Computed values

Q: What does DFT-r2SCAN give for a neutral vacant aluminum site (14-fold site) in Al6CoRu5 (space group P4/mmm, no. 123) (relative to the pure elements, supercell of 24 atoms)?
A: The energy of formation is 4.73 eV.

Task: estimate the DFT-HSE06 result for neutral antisite gallium on the phosphorus sublattice in AlGaNP (space group Pmn2_1, no. 31) (relative to the pure elements, supercell of 32 atoms) (remark: doubtful: it includes the strain energy of another functional's geometry).
Answer: energy of formation 2.56 eV